| crystal | space group | case | theory | remark | result |
|---|---|---|---|---|---|
| Au3PSe4 | #121 | - | DFT-HSE06 | - | volume 25 Å³/atom |
| Bi3Se4 | #166 | 1 GPa | MS-B86bl | - | density of states within about 0.2 eV of the Fermi level 0.390 states/eV per atom |
| ordered Ba0.5Sr0.5CoO3 | #123 | initial symmetry P4/mmm | DFT-r2SCAN | - | lattice constant a 5.476 Å; lattice constant c 3.834 Å; density 6.338 g/cm³; mean distance to the nearest neighbour 2.085 Å; shortest distance from Co to another atom 1.917 Å |
| AlCo2Mn2Ti2Ge | #115 | - | DFT-PBEsol | - | formation energy -0.5 eV/atom |
| Ir2AgCu3Al2 | R3m | - | DFT-r2SCAN | - | density of states within about 0.2 eV of the Fermi level 0.401 states/eV per atom |
| C10H8Br2Cl2N2Pt | #2 | 4 GPa | r2SCAN+D3(BJ) | - | longest distance from C to its first shell of neighbours 1.382 Å; change in volume -14.96 % |
| SnW3 | #223 | - | DFT-PBEsol | - | volume 16 Å³/atom |
| Sn3U | #123 | +4.5% (110) biaxial strain, out-of-plane dimension fixed | DFT-PBEsol | - | mean distance to the nearest neighbour 3.224 Å; shortest distance from Sn to its first shell of neighbours 3.224 Å; longest distance from Sn to its first shell of neighbours 3.369 Å |
| Mg2SrAs2O8 | #148 | - | revM06 | - | calculated band gap 7.7 eV |
| Fe2Mn | #63 | - | MEAM (force field) | - | shear modulus (Hill average) 42.02 GPa; Young's modulus (Hill average) 115.3 GPa; Poisson's ratio (Hill average) 0.372; longitudinal speed of sound in a polycrystal 5.163 km/s; transverse speed of sound in a polycrystal 2.334 km/s; elastic Debye temperature 342.6 K |
| VTi3Li2O8 | #212 | - | DFT-PBEsol | not the ground state | bulk modulus 134 GPa |
| InVO4 | Cmcm | +2% biaxial strain in the (001) plane | DFT-r2SCAN | - | energy relative to the unstrained cell 6.168 meV/atom; mean in-plane stress, positive in tension 3.632 GPa |
| ordered Ga0.5Al0.5As | #160 | - | DFT-r2SCAN | - | volume 23 Å³/atom |
| SnPtHf6 | #147 | (0001) plane strained biaxially by +1.5% | DFT-r2SCAN | - | strain normal to the (0001) plane -1.242 % |
| bismuth sulphide (Bi2S3) | #166 | - | DFT-PBEsol | doubtful: the average over energy may be far from the value at the Fermi level itself, and can even change the other way | density of states within about 0.2 eV of the Fermi level 0.234 states/eV per atom |
| Sn3TiS8 | #166 | - | MACE-MPA-0 (machine-learned potential) | without LO-TO splitting | highest zone-center phonon 320 cm-1 |
| NiCoAl2 | P4/mmm | - | DFT-PBEsol | - | formation energy -0.6 eV/atom |
| Pd2ZrMg | #225 | - | TM | - | density of states within about 0.2 eV of the Fermi level 0.663 states/eV per atom; mean Fermi velocity 4.985 10⁵ m/s |
| V5Ti | #65 | - | HSE12s | doubtful: it relaxed to a cell whose proportions differ from the given one's by over 8% | density of states within about 0.2 eV of the Fermi level 1.224 states/eV per atom |
| Sn2Mn3S3Se2 | R3m | - | DFT-PBEsol | - | magnetic moment 1.3 μB/atom |
| NaK3ZrSe2S2 | Cmm2 | - | r2SCAN0+SOC | - | calculated band gap 4.3 eV |
| In2Cu2NiAgZr2 | #115 | - | optPBE-vdW | - | formation energy -0.2 eV/atom |
| In4CdPd | #123 | - | DFT-r2SCAN | - | bulk modulus 57 GPa |
| B20 PtAl | P213 | -0.8% uniaxial strain along [001] | PET-MAD-S 1.6 (machine-learned potential) | - | energy relative to the unstrained cell 0.586 meV/atom; uniaxial stress, positive in tension -1.604 GPa |
| ZrMnCu2S4 | #42 | - | PBEsol+U | - | largest spin moment on one atom 4.446 μB |
| ZnBaSb2 | #129 | - | HSE12s | - | density of states within about 0.2 eV of the Fermi level 0.098 states/eV per atom |
| FeCo2PtN | P4/mmm | at 12 GPa | rMS-RPBEl | - | density of states within about 0.2 eV of the Fermi level 0.500 states/eV per atom; spin polarisation near the Fermi level -53.11 %; largest spin moment on one atom 2.740 μB |
| Rb2Ga2PbSn | P4mm | - | MACE-MPA-0 (machine-learned potential) | without LO-TO splitting | highest zone-center phonon 133 cm-1 |
| scandium orthoniobate (ScNbO4) | #65 | - | WC | - | hole mass (harmonic mean over directions) 2.070 m_e |
| Ni3Co4Pt | #25 | - | SevenNet-0 (machine-learned potential) | - | volume 12 Å³/atom |
| GaAsAl4N2P4 | #8 | - | PET-OMAD-S (machine-learned potential) | - | shear modulus (Hill average) 46.37 GPa; Young's modulus (Hill average) 118.3 GPa; Poisson's ratio (Hill average) 0.276; longitudinal speed of sound in a polycrystal 6.768 km/s; transverse speed of sound in a polycrystal 3.764 km/s; elastic Debye temperature 484.4 K |
| carbon bisulfide (CS2) | #64 | - | PBEsol+D3 | - | electron effective mass 1.49 m_e |